Calculated properties

When a regular Si-Si bond near the SiO2/strained-Si0.5Ge0.5(001) interface (lattice-matched in plane to Si) (1.6 Å into the Si0.5Ge0.5 from interface 1, total charge 0, reaction: Si-Si + HF → Si-F + H-Si) is calculated with DFT (r2SCAN) (remark: one path at one site in one model; the products have a lower arrangement; not checked against measurements), the energy of the final state with respect to the neutral site plus free HF is -0.13 eV.
We ran HISS on regular Si-O bond near the a-HfO2/a-SiO2 interface (1.3 Å into the amorphous SiO2 from interface 1, total charge 0, reaction: Si-O + HF → Si-F + H-O) (remark: one path at one site in one model; an end point may not be fully relaxed; not checked against measurements) and found that its energy of the final state with respect to the neutral site plus free HF is 1.28 eV.
We ran hybrid DFT (HSE06) on regular Ga-O bond near the a-HfO2/a-InGa3Zn2O8 interface (2.2 Å into the amorphous InGa3Zn2O8 from interface 1, total charge 0, reaction: Ga-O + HF → Ga-F + H-O) (remark: one path at one site in one model; the bonds that change differ from those named; an end point may not be fully relaxed; the path dips below its end; the products have a lower arrangement; not checked against measurements) and found that its energy of the final state with respect to the neutral site plus free HF is 0.16 eV.
When an O vacancy near the interface of GeO2 on Ge(001) (0.6 Å into the amorphous GeO2 from interface 1, total charge 0, reaction: Ge-Ge + HF → Ge-F + H-Ge) is calculated with hybrid DFT (HSE06) (remark: one path at one site in one model; the bonds that change differ from those named; may include a change elsewhere in the stack; the products have a lower arrangement; not checked against measurements), the energy of the final state with respect to the neutral site plus free HF is -0.89 eV.
We ran RPBE on a regular In-O bond near the interface of amorphous Al2O3 on amorphous InGaZnO4 (3.3 Å into the amorphous InGaZnO4 from interface 2, total charge 0, reaction: In-O + HF → In-F + H-O) (remark: one path at one site in one model; not checked against measurements) and found that its energy of the final state with respect to the neutral site plus free HF is -0.02 eV.